First-principles data

Ca4Ag3Bi8 (P-4m2), neutral Ca vacancy (11-fold site), 30-atom cell, from the pure elements / BEEF-vdW (remark: doubtful: it includes the strain energy of another functional's geometry) / formation enthalpy 1.68 eV
MgAuIn (F-43m), (110) surface, 4.5 Å film / LDA / work function φ 3.88 eV
Ca2Co3O8 (C2/m), N substituting for O (site 1 of 3), sublattice concentration 1/16 / r²SCAN / a-axis length 10.87 angstrom / cell length b 5.704 angstrom / unit-cell edge length c 4.910 angstrom / mean dopant–neighbour distance over the 3 closest atoms 1.864 angstrom / change in average atomic volume 0.237 %
Ga3NAs2 (C222_1), Pb substituting for Ga (next to 2 N), sublattice concentration 1/12 / r²SCAN+rVV10+SOC / substitutional energy 2.19 eV
FrAt (Pm-3m), (110) surface, 9.9 Å film / PBEsol / E_vac − E_CBM 2.29 eV
SrPt2ZnGe, (100) film, ~9 Å thick, indexed on the ordered crystal's axes / WC (remark: doubtful) / electronic density of states near the Fermi level (within about 0.2 eV) 0.437 states/eV per atom
Rb2TiBr4I2 (C2/m) / PBEsol (remark: doubtful) / total (electronic + ionic) dielectric constant 11.2
Pt2Se3Te (P2/m), sheet, 2 ML / r²SCAN / computed VBM–CBM gap 0.00 eV